According to r2SCAN, tetragonal FeNb2B2 (space group P4/mbm, No. 127) has a D_calc of 7.65 g/cm3, a formation energy with respect to competing phases of 18 meV atom⁻¹, a cohesive energy of 6.63 eV/atom and a N(E_F) of 0.32 per eV per atom.
At the r2SCAN level, tetragonal AgCs3F6 (space group I4/mmm, No. 139) shows a D_calc of 4.68 g/cm3, a formation energy with respect to competing phases of 23 meV atom⁻¹ and a cohesive energy of 3.32 eV/atom.
According to r2SCAN, orthorhombic NiTaSi (space group Pnma, No. 62) has a D_calc of 11.19 g/cm3, a formation energy with respect to competing phases of -48 meV atom⁻¹, a cohesive energy of 6.47 eV/atom and a N(E_F) of 0.53 per eV per atom.
According to r2SCAN+rVV10, rhombohedral TeF6 (space group R-3, No. 148) has a D_calc of 4.17 g/cm3, a formation energy with respect to competing phases of -575 meV atom⁻¹ and a cohesive energy of 3.34 eV/atom. Experiment gives TeF6 (phase not stated) a density of 4.006 g/cm³ (82 K).
At the r2SCAN level, hexagonal GaNiMn (space group P6_3/mmc, No. 194) shows a D_calc of 7.84 g/cm3, a formation energy with respect to competing phases of -29 meV atom⁻¹, a cohesive energy of 3.93 eV/atom and a N(E_F) of 0.39 per eV per atom.
According to r2SCAN, hexagonal SnGaCa (space group P6_3/mmc, No. 194) has a D_calc of 4.95 g/cm3, a formation energy with respect to competing phases of -21 meV atom⁻¹, a cohesive energy of 3.32 eV/atom and a N(E_F) of 0.10 per eV per atom.
At the r2SCAN level, cubic Ga3Co4Ge (space group Im-3m, No. 229) shows a D_calc of 9.17 g/cm3, a formation energy with respect to competing phases of 45 meV atom⁻¹, a cohesive energy of 4.04 eV/atom and a N(E_F) of 0.25 per eV per atom.
At the r2SCAN level, monoclinic V3Ti2C4 (space group C2/m, No. 12) shows a D_calc of 5.27 g/cm3, a formation energy with respect to competing phases of 34 meV atom⁻¹, a cohesive energy of 6.74 eV/atom and a N(E_F) of 0.27 per eV per atom.